With ωB97M-V//ωB97X-D3(BJ), we obtain for gaseous CrOF (name: fluorooxochromium) (remark: not checked against measurements) an adiabatic ionization potential of 9.39 eV, a vertical EA of 1.31 eV, an EA_adiab of 1.59 eV and an anion vertical detachment energy of 1.84 eV.
Calculations on a Ga atom (bonded to 5 O; 2.29 Å from the defect) at an O vacancy holding one H (charge +1; as H on metal; the missing O was bonded to 2 Ga and 2 Zn; nearest metals Zn at 1.6 Å, Zn at 2.2 Å, Ga at 2.3 Å, Ga at 2.6 Å and Ga at 3.5 Å) in amorphous phase of InGaZnO<sub>4</sub> (3 K/ps quench) with LAK on r2SCAN geometries (remark: such values missed their lab check; a learned potential made the glass) yield a ⁷¹Ga NMR quadrupolar coupling parameter C_Q of -14.8 MHz.
Calculations on the N-vacancy pair (N<sub>C</sub>–Va<sub>C</sub>) in 4H-SiC (4H polytype, charge 0, spin 1/2, on the hexagonal site of C and the quasi-cubic site of C, about Cs symmetry, nucleus: Si with 2 C at 2.01 Å and 3 Si at 2.37 to 2.63 Å, 2.63 Å from the atom with the most spin) with hybrid DFT (HSE06) yield a site spin magnetisation (Voronoi-cell integration) of 0.110 electrons, a s-projected spin magnetization within the atom's PAW sphere of -0.009 electrons, a spin-up minus spin-down p occupation in the atom's PAW sphere of 0.004 electrons and a d contribution to the site's PAW-sphere spin magnetisation of 0.029 electrons.
With HSE06 (partly with r2SCAN force constants) + T-matrix, we obtain for Gd on a lattice site (Gd<sub>Si</sub>) in diamond cubic Si (net charge +1, off-centre Gd in the optimised geometry) (remark: not checked against measurements; from a small supercell, whose images affect the defect strongly) a resonance frequency for phonon scattering of 1.4 THz.
With DFT-PBEsol, we obtain for Dy-substituted wurtzite GaN (16.7% cation-site substitution) (fully relaxed, single Ga<sub>40</sub>Dy<sub>8</sub>N<sub>48</sub> SQS) (remark: not checked against measurements) a cell length a of 3.287 Å and a c lattice parameter of 5.257 Å.
With r2SCAN+rVV10, we obtain for the Mo monomer at an A step (square microfacet) on Rh(111) (remark: this method missed its lab check on metal adatoms; the adatom is metastable, as it's lower once it enters or rearranges the surface; the slab's magnetism may be an artefact) an adsorption energy at the step foot, relative to the free atom (negative = bound) of -5.824 eV.
Calculations on α-AlF<sub>3</sub> [R-3c, rhombohedral] with rev-vdW-DF2 yield a phonon cutoff frequency ν<sub>max</sub>, excluding LO–TO splitting of 732 cm^-1, a zero-point energy of 0.069 eV atom⁻¹ and a molar vibrational entropy at 298 K (per mole of formula units) of 68.4 J/(mol K).
With HSE06 on r2SCAN+rVV10 geometries, we obtain for wz-GaN:Zn,Zr with 8.33% Zn and 8.33% Zr as percentages of all cation sites (stress-free, single Ga<sub>40</sub>Zn<sub>4</sub>Zr<sub>4</sub>N<sub>48</sub> special quasirandom structure, lowest-barrier path found without constraints for polarization reversal in 48 formula units) a calculated bandgap (at the transition state) of 2.77 eV.